Computed values

HSE06 gives a neutral Ag vacancy in MgAg2Ga5 in Pbam (32-atom cell) a density of electronic states g(E) within roughly 0.4 eV on either side of the Fermi level of 0.275 states/eV per atom.
HSE06 predicts that a neutral vacant silicon site (site 2 of 3) in tetragonal Zr2CoPt3Si4 in P-4m2 (cell size N_atoms = 40) has a density of electronic states g(E) within roughly 0.4 eV on either side of the Fermi level of 0.302 states/eV per atom, a spin polarization near E_F of 3.79 % and a highest spin magnetic moment among all atomic sites of 1.499 μB.
vdW-DF3-opt1 predicts that In substituting for Al in TiCu3Al2 in P63/mmc (1 in 12) has a density of electronic states g(E) within roughly 0.4 eV on either side of the Fermi level of 0.475 states/eV per atom.
r²SCAN predicts that hexagonal MnPd3 in P63/mmc has a density of electronic states g(E) within roughly 0.4 eV on either side of the Fermi level of 0.726 states/eV per atom, a spin polarization near E_F of -23.92 % and a highest spin magnetic moment among all atomic sites of 4.287 μB. Experimentally, MnPd3 (phase not stated) has an ordered moment of 4 μB (for Mn, neutron diffraction).
r²SCAN predicts that an antimony atom occupying a tin lattice site (12-fold site) in monoclinic ZrTi6Sn4 in C2/m (1 out of 12) has a density of electronic states g(E) within roughly 0.4 eV on either side of the Fermi level of 0.959 states/eV per atom.
HSE06 predicts that tetragonal Ni5SiAs in P4/mmm has a density of electronic states g(E) within roughly 0.4 eV on either side of the Fermi level of 0.385 states/eV per atom.
optB88-vdW predicts that orthorhombic TiSnS2Se2 in Imm2 has a density of electronic states g(E) within roughly 0.4 eV on either side of the Fermi level of 0.293 states/eV per atom.
PBEsol predicts that cubic Mn15FeAl16 in Fm-3m has a density of electronic states g(E) within roughly 0.4 eV on either side of the Fermi level of 0.924 states/eV per atom, a spin polarization near E_F of -72.11 % and a highest spin magnetic moment among all atomic sites of 2.194 μB.